Crystal, Symmetry, System, Method, Remark, Result
AlLuY2O6, R-3, -2% (10-10) biaxial strain, HSE06, -, calculated E_g (direct) 5.743 eV
Zn2OS, I-42d, -, LDA, -, formation energy per atom -1.25 eV per atom
Pb2Cs2I3Cl2Br, Amm2, -, PBEsol, -, V/N 41.0 A^3/atom
AgCsI2, P4/nmm, -, SevenNet-0 (machine-learned potential), without LO-TO splitting, top zone-centre optical mode 110 cm-1
AlGa3P3N, Amm2, -, PBEsol, -, VRH shear modulus G 56.38 GPa; aggregate Young's modulus Y (VRH) 142.0 GPa; Poisson's ratio (Voigt–Reuss–Hill average) 0.260; estimated Vickers hardness (empirical correlation) 8.513 GPa; v_L (polycrystal) 6.538 km s⁻¹; v_t (polycrystal) 3.726 km s⁻¹
Rh2Ru4WTa, P4/mmm, -, LDA, -, formation energy per atom -0.23 eV per atom
Ge7C3, Imm2, -, r2SCAN+rVV10+SOC, -, density of states within about 0.2 eV of the Fermi energy 0.086 states/eV per atom
Ti7Ge, Pm-3, -, PBEsol, -, lowest zone-centre optic mode frequency (negative when imaginary) 90.46 cm-1
Al2Te3Se2, Cm, -, r2SCAN+D4, -, static ε_r 21.3
Zn3MgS4, P-43m, -, PBEsol, -, average high-frequency dielectric constant 5.528; directionally averaged long-wavelength refractive index 2.351; double refraction (n_e − n_o) 0.000
PSeBr, R3m, -, DD-r2SCANH, -, calculated E_gap 1.25 eV
Ba3TiZr2O9, P-3m1, -, revPBE0, -, calculated E_g (direct) 5.094 eV